{"compound": "B-doped rutile TiO2 with 2 B replacing Ti and 1 O vacancy per 8 formula units", "system": "energetically most favorable arrangement found, stress-free (P1), referred to the ideal rutile cell with a ≤ b", "method": "PBEsol", "remark": "not checked against measurements; the rutile cell is probably only metastable; undoped rutile TiO2 comes out much too soft; includes local shifts around the defects", "mean polar displacement of Ti along a [Å]": 0.006, "mean polar displacement of Ti along b [Å]": 0.039, "mean polar displacement of Ti along c [Å]": 0.073}
{"compound": "O2 interstitial in amorphous Ga-Zn oxide with a cation ratio of Ga:Zn = 2:1", "system": "at a site beside a void where it rests at charge 0 as a triplet O2 molecule, with O bonded to Zn at 2.34 Å, Zn at 2.48 Å, and O bonded to Zn at 2.37 Å", "method": "DD-PBE0", "remark": "a learned potential made the glass; not checked against measurements, and a related check on crystals missed; one site in one model; includes a lasting rearrangement of the glass", "transition level below conduction band (0/-2) [eV]": 1.75, "transition level below conduction band (0/-1) [eV]": 2.20, "transition level below conduction band (-1/-2) [eV]": 1.30}
{"compound": "amorphous In-Zn-O with In:Zn = 1:3", "system": "O atom (neighbours Zn at 2.02 Å (which has 4 O), Zn at 2.04 Å (4 O), In at 2.13 Å (5 O), In at 2.57 Å (6 O), In at 2.62 Å (5 O); 1.77 Å from the defect) at an O vacancy (charge +2; the missing O was bonded to 3 In and 1 Zn; nearest metals In at 2.0 Å, In at 2.2 Å, In at 2.6 Å, Zn at 2.8 Å and Zn at 2.9 Å), spectrum broadened by 1 eV, photon energies calibrated using the experimental ZnO peak", "method": "r²SCAN with half a core hole", "remark": "not checked against measurements; a learned potential made the glass; includes a lasting rearrangement of the glass", "peak cross-section of the O K-edge absorption (1st of 4 peaks) [Mb]": 1.17, "peak cross-section of the O K-edge absorption (2nd of 4 peaks) [Mb]": 0.86, "peak cross-section of the O K-edge absorption (3rd of 4 peaks) [Mb]": 0.51, "peak cross-section of the O K-edge absorption (4th of 4 peaks) [Mb]": 0.50}
{"compound": "one Ti atom on free-standing monolayer 1H-MoS2 with one Mo vacancy", "method": "rev-vdW-DF2 on r²SCAN+rVV10 geometries", "remark": "the same calculation in r2SCAN+rVV10 missed its lab check", "binding energy (at its deepest site, against the free atom, positive if bound) [eV]": 12.60, "energy relative to an adatom on the pristine sheet (at its deepest site) [eV]": -9.88}